Calculated properties

## amorphous form of Ga2O3, Ga atom (bonded to 4 O; 3.18 Å from the defect) at interstitial H (charge +1; as a hydroxyl; nearest metals Ga at 2.3 Å, Ga at 2.4 Å, Ga at 2.4 Å, Ga at 2.5 Å and Ga at 2.9 Å)
r2SCAN results
remark: such values missed their lab check; a learned potential made the glass
C_Q(⁷¹Ga): 24.8 MHz
EFG asymmetry parameter η: 0.30

## low-density amorphous InGaZnO4 (4.75 g/cm³), Ga atom (bonded to 4 O; 3.68 Å from the defect) at an O vacancy holding one H (charge -1; as H on metal; the missing O was bonded to 2 In, 1 Ga and 1 Zn; nearest metals In at 1.7 Å, Ga at 2.0 Å, In at 2.4 Å, Zn at 2.7 Å and Zn at 3.4 Å)
HSE06 on r2SCAN geometries results
remark: such values missed their lab check; a learned potential made the glass; it may ionize in a larger cell; metals trap two of the electrons, and in HSE06 such forms are almost never as stable as charge +1
C_Q(⁷¹Ga): 22.7 MHz

## amorphous ternary oxide containing gallium and zinc in a mole ratio of 2 to 1, Ga atom (bonded to 4 O at 1.82 to 1.96 Å), quenched structure 3, no defects
r2SCAN with semicore states results
remark: such values missed their lab check; a learned potential made the glass
C_Q(⁷¹Ga): 19.8 MHz

## amorphous ternary oxide containing gallium and zinc in a mole ratio of 1 to 1, Ga atom (bonded to 4 O; 2.79 Å from the defect) at an O vacancy (charge +2; the missing O was bonded to 1 Ga and 2 Zn; nearest metals Zn at 2.5 Å, Zn at 2.5 Å, Ga at 2.8 Å, Ga at 3.1 Å and Ga at 3.4 Å)
HSE06 on r2SCAN geometries results
remark: such values missed their lab check; a learned potential made the glass; includes a lasting rearrangement of the glass
C_Q(⁷¹Ga): -20.2 MHz

## a-InGaZnO (In:Ga:Zn = 1:4:1), Ga atom (with a share of the trapped electrons; neighbours O at 1.95, 2.01, 2.03 and 2.07 Å; nearest metal Ga at 2.54 Å; 1.68 Å from the defect) at an O vacancy (charge 0; the missing O was bonded to 2 Ga; nearest metals Ga at 1.7 Å, Ga at 1.7 Å, Zn at 2.7 Å, Ga at 2.9 Å and Zn at 3.1 Å)
LAK on r2SCAN geometries results
remark: such values missed their lab check; a learned potential made the glass
C_Q(⁷¹Ga): -13.0 MHz
EFG asymmetry parameter η: 0.35

## amorphous ternary oxide containing gallium and zinc in a mole ratio of 5 to 1, Ga atom (bonded to 6 O; to 5 O without the defect; 2.61 Å from the defect) at interstitial H (charge -1; as a hydroxyl; nearest metals Zn at 2.2 Å, Ga at 2.6 Å, Ga at 2.7 Å, Ga at 2.8 Å and Ga at 2.9 Å)
r2SCAN results
remark: such values missed their lab check; a learned potential made the glass; metals trap two of the electrons; includes a lasting rearrangement of the glass
C_Q(⁷¹Ga): -23.0 MHz
EFG asymmetry parameter η: 0.36

## amorphous ternary oxide containing indium and gallium in a mole ratio of 1 to 2, Ga atom (bonded to 4 O at 1.80 to 1.88 Å), quenched structure 8, no defects
LAK on r2SCAN geometries results
remark: such values missed their lab check; a learned potential made the glass
C_Q(⁷¹Ga): 21.9 MHz

## amorphous In-Ga oxide (In:Ga = 1:5), Ga atom (bonded to 4 O at 1.81 to 1.89 Å) (the higher in coupling of 2 such), defect-free, quenched sample 3
r2SCAN with semicore states results
remark: such values missed their lab check; a learned potential made the glass
C_Q(⁷¹Ga): -19.2 MHz

## a-InGaZnO (In:Ga:Zn = 2:3:1), Ga atom (bonded to 4 O; 3.14 Å from the defect) at an O vacancy holding two H (charge 0; as two H on metals; the missing O was bonded to 1 In and 2 Ga; nearest metals Ga at 1.8 Å, In at 2.2 Å, Ga at 2.4 Å, Ga at 3.4 Å and Ga at 3.8 Å)
r2SCAN results
remark: such values missed their lab check; a learned potential made the glass
C_Q(⁷¹Ga): 9.0 MHz
EFG asymmetry parameter η: 0.24

## a-InGaZnO (In:Ga:Zn = 5:1:3), Ga atom (with a share of the trapped electrons; neighbours O at 1.95, 1.98, 2.05 and 2.15 Å; nearest metal Zn at 2.75 Å; 1.56 Å from the defect) at an O vacancy with one H 3.0 Å away (charge -1; as H on metal; the missing O was bonded to 1 Ga and 2 Zn; the metals nearest to the vacant site are Ga at 1.6 Å, Zn at 1.7 Å, Zn at 2.0 Å, Zn at 3.0 Å and Zn at 3.2 Å)
LAK on r2SCAN geometries results
remark: such values missed their lab check; a learned potential made the glass; it may ionize in a larger cell; metals trap two of the electrons, and in HSE06 such forms are almost never as stable as charge +1
C_Q(⁷¹Ga): -16.9 MHz
EFG asymmetry parameter η: 0.18

## a-InGaZnO (In:Ga:Zn = 1:3:2), Ga atom (bonded to 4 O; 3.57 Å from the defect) at an O vacancy holding two H (charge +2; as one H on metal and a hydroxyl; the missing O was bonded to 1 Ga and 3 Zn; nearest metals Zn at 1.8 Å, Zn at 1.9 Å, Ga at 2.2 Å, Zn at 2.9 Å and Ga at 3.3 Å)
r2SCAN results
remark: such values missed their lab check; a learned potential made the glass; the sign means little, as η is near 1
C_Q(⁷¹Ga): -19.3 MHz
EFG asymmetry parameter η: 0.98

## amorphous ternary oxide containing gallium and zinc in a mole ratio of 1 to 2, Ga atom (bonded to 4 O at 1.80 to 1.88 Å) (the 2nd highest in coupling of 3 such), quenched structure 4, no defects
r2SCAN with semicore states results
remark: such values missed their lab check; a learned potential made the glass
C_Q(⁷¹Ga): 15.9 MHz